Simulation summary

Calculations on an O atom (bonded to 1 Ga and 3 Zn at 1.88 to 2.02 Å) in a-GaZnO (Ga:Zn = 1:5) (no defects, quench #7) with r²SCAN (remark: such values missed their lab check; a learned potential made the glass) yield a quadrupole coupling C_Q of ¹⁷O of -3.34 MHz and a field-gradient asymmetry η of 0.30.
Calculations on an O atom (bonded to 1 Ga and 2 Zn; 3.82 Å from the defect) at interstitial H (charge -1; as a hydroxyl; nearest metals Ga at 2.5 Å, Zn at 2.6 Å, Zn at 2.7 Å, Ga at 2.7 Å and Ga at 3.6 Å) in a-GaZnO (Ga:Zn = 1:1) with LAK on r2SCAN geometries (remark: such values missed their lab check; a learned potential made the glass; metals trap two of the electrons; includes a lasting rearrangement of the glass; the sign means little, as η is near 1) yield a quadrupole coupling C_Q of ¹⁷O of -3.53 MHz.
Calculations on an O atom (bonded to 1 In and 2 Ga at 1.79 to 2.11 Å) in a-InGaO (In:Ga = 1:2) (no defects, quench #7) with HSE06 on r2SCAN geometries (remark: such values missed their lab check; a learned potential made the glass) yield a quadrupole coupling C_Q of ¹⁷O of 5.71 MHz.
With HSE06 on r2SCAN geometries, we obtain for an O atom (bonded to 2 Ga and 1 Zn; to 3 Ga without the defect; 1.68 Å from the defect) at an O vacancy holding one H (charge -1; as H on metal; the missing O was bonded to 2 Ga; nearest metals Ga at 1.9 Å, Ga at 2.3 Å, Zn at 2.6 Å, Ga at 2.9 Å and Zn at 3.0 Å) in amorphous indium gallium zinc oxide with an atomic ratio of In:Ga:Zn = 1:4:1 (remark: such values missed their lab check; a learned potential made the glass; metals trap two of the electrons, and in HSE06 such forms are almost never as stable as charge +1) a quadrupole coupling C_Q of ¹⁷O of 4.93 MHz.
Calculations on an O atom (bonded to 3 In and 1 Ga at 1.83 to 2.57 Å) in amorphous indium gallium zinc oxide with an atomic ratio of In:Ga:Zn = 3:2:1 (no defects, quench #8) with HSE06 on r2SCAN geometries (remark: such values missed their lab check; a learned potential made the glass; the sign means little, as η is near 1) yield a quadrupole coupling C_Q of ¹⁷O of 2.08 MHz.